[vdW-DF-C09] rhombohedral Zn5Cd2S5Se2 in #160: calculated widest band gap in the vicinity of the Fermi level = 1.410 eV, calculated gap between the highest occupied and lowest unoccupied levels = 1.410 eV
[GW (G₀W₀@r2SCAN)] triclinic HgCu2Br3I in #1: calculated widest band gap in the vicinity of the Fermi level = 0.986 eV, calculated gap between the highest occupied and lowest unoccupied levels = 0.986 eV
[hybrid DFT (HSE06)] rhombohedral ZrV2MnO6 in #146, Mg replacing vanadium (Mg_{V}) (site 1 of 2), site fraction 1/8 (remark: doubtful): calculated widest band gap in the vicinity of the Fermi level = 1.727 eV
[M05] Al2Te5 in C2/m, Ge substituting for Al, 1 in 10 (remark: doubtful): calculated widest band gap in the vicinity of the Fermi level = 1.331 eV, calculated gap between the highest occupied and lowest unoccupied levels = 1.331 eV